Computed values

r2SCAN, with independent particles run on TaNbAs2 (Imm2) finished: thin-film extinction coefficient (k) at λ = 193 nm = 2.67, film refractive index at 193 nm = 2.27, thickness giving an optical density (OD) of 3 at a wavelength of 193 nm = 39 nm
r2SCAN, with independent particles run on DyThNi3P3O (P4/nmm, tetragonal) finished: thin-film extinction coefficient (k) at λ = 193 nm = 1.52, film refractive index at 193 nm = 2.44
r2SCAN+U with the gap of HSE06, with independent particles run on Cu2ZnTi2Ta2O12 (Pnnn, orthorhombic) finished: thin-film extinction coefficient (k) at λ = 193 nm = 1.15, film refractive index at 193 nm = 2.22
r2SCAN+rVV10 with the gap of HSE06, with independent particles run on Hg2In4O2S5Cl2 (Pm, monoclinic) finished: thin-film extinction coefficient (k) at λ = 193 nm = 1.14, film refractive index at 193 nm = 2.26
r2SCAN with the gap of HSE06, with independent particles run on Na2YScSeS3 (R3m, rhombohedral) finished: thin-film extinction coefficient (k) at λ = 193 nm = 1.17, film refractive index at 193 nm = 2.17
r2SCAN, with independent particles run on HfIr (Cmcm, orthorhombic) finished: thin-film extinction coefficient (k) at λ = 193 nm = 2.57, film refractive index at 193 nm = 1.94, thickness giving an optical density (OD) of 3 at a wavelength of 193 nm = 41 nm
r2SCAN with the gap of HSE06, with independent particles run on TlCl (Cmmm, orthorhombic) finished: thin-film extinction coefficient (k) at λ = 193 nm = 1.55, film refractive index at 193 nm = 2.20
r2SCAN, with independent particles run on HfIrSn (F-43m, cubic) finished: thin-film extinction coefficient (k) at λ = 193 nm = 2.59, film refractive index at 193 nm = 1.97, thickness giving an optical density (OD) of 3 at a wavelength of 193 nm = 41 nm